Compound; System; Theory; Remark; Bader charge of the reacting Cl atom at the transition state [e]
clean molybdenum (110) surface; "reaction MoCl5 → MoCl4* + Cl* at a full inhibitor layer of imidazole (bound by imidazole → C3H3N2* + ½ H2; 5.9 per nm²), cell footprint 1.54 nm²"; r2SCAN+rVV10; -; -0.66
otherwise H-covered 4H-SiC(000-1) with bilayer steps; reaction SiCl3CH3(g) → SiCl2CH3* + Cl* (dissociative adsorption) at two neighbouring atoms of a step's edge (bare Si and bare Si), 2.62 nm² cell; r2SCAN+rVV10; -; -0.78
Re(0001) with a terrace Cl coverage of 3.8 nm⁻²; etch step *ReO3 + *Cl → ReO3Cl(g) (the Re is an adatom, and takes Cl from the terrace), simulation cell with a 1.05 nm² cross-section parallel to the surface; r2SCAN+rVV10; other bonds change too; -0.56